First-principles data

Al1 Cu1 I1 Sb1 in R3m, No. 160 was studied in hybrid DFT (HSE06), where its calculated least direct gap equals 2.30 eV and its density equals 4.84 g/cm³. Within hybrid DFT (HSE06), Li₂C₂ (lithium carbide) in Immm, No. 71 is found to have a calculated least direct gap of 4.72 eV. Within hybrid DFT (HSE06), Cs3Ge3BrCl8 in Pmn21 is found to have a calculated least direct gap of 2.13 eV. Within hybrid DFT (HSE06), Ag1 Al1 Si1 Te4 in I-4, No. 82 is found to have a calculated least direct gap of 2.33 eV. In the lab, SrSO4 (Pnma) shows a density of 3.96 g/cm³ (α, rhombic, 293 K). celestine (strontium sulfate) in Pnma, No. 62 was studied in hybrid DFT (HSE06), where its calculated least direct gap equals 8.12 eV, its density equals 3.90 g/cm³ and its energy above competing phases equals 14 meV/atom. Within hybrid DFT (HSE06), As1 Li1 Mn1 in P4/nmm, No. 129 is found to have a calculated least direct gap of 1.92 eV. CaSnI4 in Pmma was studied in hybrid DFT (HSE06), where its calculated least direct gap equals 1.86 eV. Within hybrid DFT (HSE06), Cs₂Pt (cesium platinide) in P6₃/mmc, No. 194 is found to have a calculated least direct gap of 2.59 eV. I2 O1 Ta1 in C2/m, No. 12 was studied in r2SCAN+rVV10, where its calculated least direct gap equals 1.25 eV. Within hybrid DFT (HSE06), Ag1 As1 Cl6 K2 in I4/m, No. 87 is found to have a calculated least direct gap of 3.42 eV. Within hybrid DFT (HSE06), InSBr (indium sulfide bromide) in Pmmn, No. 59 is found to have a calculated least direct gap of 2.72 eV. Within hybrid DFT (HSE06), Br3 Li1 Ra1 in I4/mcm, No. 140 is found to have a calculated least direct gap of 4.92 eV.